- Si$_{23}$CSe$_{48}$ [C2, no. 5]: rev-vdW-DF2 E$_{form}$ -0.32 eV/atom
- YMnIr [Pnma, no. 62]: r2SCAN+rVV10 E$_{form}$ -0.69 eV/atom
- PaRu2In [Fm-3m]: DFT-r2SCAN mass per unit volume 12.37 g/cm³, formation energy with respect to competing phases 78 meV/atom, cohesive energy 5.77 eV/atom, total DOS at the Fermi energy 0.33 per eV per atom
- Na$_{2}$Zn$_{2}$Se$_{3}$ [C2/c, no. 15]: the study of doping limits (r2SCAN+rVV10, against HSE06's band edges) n-type dopability limit below the conduction-band minimum (CBM) 0.45 eV, p-type pinning energy relative to the VBM 0.41 eV
- Li$_{4}$HfTe$_{4}$ [I$\bar{4}$2m, no. 121]: DFT-HSE06 calculated minimum direct energy gap 3.30 eV, calculated energy gap including spin-orbit interaction 2.69 eV
- Ba4AlSi3 [Pmm2], (010) surface: DFT-r2SCAN (remark: on the BaSi side of (010), N next to Ba, H to Si) r²SCAN co-adsorption energy of adjacent NH$_{3}$ fragments -1.65 eV
- Sc$_{5}$Rh$_{2}$Ga$_{4}$(210) [Pbam, no. 55]: DFT-r2SCAN γ$_{surf}$ 1.56 J m⁻²
- Zr$_{2}$Co$_{3}$Ga(10$\bar{1}$2) [P6$_{3}$/mmc, no. 194]: RPBE E$_{ads}$ of CO (RPBE) -2.17 eV
- Mo$_{2}$N(101) [I4$_{1}$/amd, no. 141]: DFT-r2SCAN WF 3.87 eV; vs measured: Mo2N (phase not stated): work function = 5.33 eV
- SrAg2GeS4 [I222], (001) surface: r2SCAN+rVV10 γ$_{surf}$ 0.53 J m⁻²
- ThMoSi$_{2}$(210) [Pnma, no. 62]: r2SCAN+rVV10 WF 3.88 eV
- LaInS3 [Pnma]: DFT-r2SCAN E$_{form}$ -1.64 eV/atom
- Sr$_{3}$Ga$_{2}$Si$_{2}$ [Immm, no. 71]: DFT-r2SCAN bulk modulus 47 GPa
- CuAg [P4/nmm], (001) surface: DFT-r2SCAN H$_{2}$O adsorption energy (r2SCAN) -0.26 eV, NH$_{3}$ adsorption energy (r2SCAN) -0.40 eV, H$_{2}$O adsorption energy minus NH$_{3}$ adsorption energy with the r2SCAN meta-GGA functional 0.133 eV
- Ruddlesden-Popper Ca$_{3}$Ti$_{2}$O$_{7}$, F substituting for O: a hydrogen-like model (on r2SCAN's band mass) (remark: a hydrogen-like estimate) deepest defect transition level measured from the nearer of the VBM and CBM (HSE06) 0.00 eV, ionisation energy of the F donor (E$_{CBM}$ − E$_{D}$) from HSE06 0.00 eV
- KYP$_{2}$O$_{7}$ [P2$_{1}$/m, no. 11]: r2SCAN+U ΔSCF, scaled to measurement estimated position of the lowest-energy 4f–5d absorption of trivalent cerium 3.95 eV